Formula; Case; Theory; Result
Pd(111) (clean surface); C atom (bonded to 3 H and O) of intact adsorbed MeOH, coverage 0.95 per nm²; r²SCAN on r²SCAN+rVV10 geometries; "initial-state Bader charge of C (no core hole) 0.46 e; net Bader charge of the core-ionized carbon atom, core-hole charge included -0.64 e; Bader electrons gained by the adsorbate upon core-hole creation (overestimates the charge transfer) 0.34"
first transition state in the aqueous oxidation of the Si-Si bond of Si(OH)3-SiH2SiH3 (a cluster model of silicon) by peracetic acid; "3 further explicit waters, etchant at 1 mol/L, multistep oxidation; at this point: Si-O forms and H transfer"; B3LYP-D4/C-PCM; "Si–Si_LG distance (LG: leaving group) 2.344 Å; modulus of the imaginary frequency ωi 484 cm⁻¹; Si-O distance (forming bond) 2.145 Å; angle of the bond being formed to the leaving-group bond 85 deg"